| crystal | symmetry | system | method | QB(Ag, TS) from Bader charge analysis [e] | μ(Ag) at the transition state [μB] | defect relaxation volume in the saddle-point configuration [Å^3] | minimum Ag-Al distance at the transition state [angstrom] | minimum Ag-Ir distance at the transition state [angstrom] |
|---|---|---|---|---|---|---|---|---|
| cubic IrAl | Pm-3m, no. 221 | Ag diffusion by exchange with a vacancy, Ir-site substitutional–vacancy pair, vacancy also on the Ir site | DFT-r2SCAN | -0.91 | 0 | 7.0 | 2.59 | 2.91 |